DFT results

* MoCl5* → MoCl4* + Cl* on Mo(321) already carrying 7.2 × 10¹⁴ CO/cm², 1.11 nm² cell: rev-vdW-DF2 (remark: this method missed its lab check on clean surfaces' barriers; the layer rearranges into a higher form than its reference, and a lower one may exist; the clean surface's value is doubtful) energy of the transition state less that on the clean surface, both relative to the gas 2.77 eV
* elementary step HCHO(ad) → CH2(ad) + O(ad) on acac-modified Ru(0001) (ligand density 2.5 nm⁻²), 1.59 nm² cell, acac: acetylacetonate: r2SCAN+rVV10//rev-vdW-DF2 (remark: the same calculation in rev-vdW-DF2 missed its lab check on clean surfaces' barriers; the barrier may be too high, as the path starts above the reactants' lowest state; the clean surface's cell may differ in width) energy of the transition state less that on the clean surface, both relative to the gas 0.18 eV